Simulation summary

crystal; space group; method; shortest distance from Ge to its first shell of neighbours [Å]; longest distance from Ge to its first shell of neighbours [Å]
ordered PdGe0.5Si0.5; P21; DFT-PBEsol; 2.611; 3.361
Pt4GeSi3; Pm; DFT-PBEsol; 2.504; 2.909
SnGeSiN4; Pm; DFT-PBEsol; 1.813; 1.885
HfTiGeSi3; C2; DFT-PBEsol; 2.591; 3.312